gas-phase reaction MoOBr4 + H2 → Mo(O)HBr3 + HBr | PBE0-D3(BJ) | imaginary frequency of the transition state (absolute value) 56 1/cm | d(H-H) of the breaking bond in the transition state 1.049 Å | transition-state Mo-Br bond length (bond being broken) 2.948 Å | dTS(Br-H), forming bond 1.587 Å | dTS(Mo-H), forming bond 1.737 Å
the gas-phase reaction In(NEtMe)3 + NH3 → In(NH2)(NEtMe)2 + HNEtMe | PBE0-D3(BJ) | imaginary frequency of the transition state (absolute value) 1248 1/cm | transition-state N-H bond length (bond being broken) 1.262 Å | transition-state In-N bond length (bond being broken) 2.222 Å | dTS(N-H), forming bond 1.354 Å | dTS(In-N), forming bond 2.218 Å
gas-phase reaction SnH3Me → SnH2 + CH4 | PBE0-D3(BJ) | imaginary frequency of the transition state (absolute value) 1190 1/cm | transition-state Sn-H bond length (bond being broken) 1.706 Å | transition-state Sn-C bond length (bond being broken) 2.469 Å | dTS(C-H), forming bond 1.750 Å
the gas-phase reaction TaEtCl4 → TaHCl4 + C2H4 | PBE0-D3(BJ) | imaginary frequency of the transition state (absolute value) 110 1/cm | transition-state C-H bond length (bond being broken) 1.883 Å | transition-state Ta-C bond length (bond being broken) 2.565 Å | dTS(Ta-H), forming bond 1.761 Å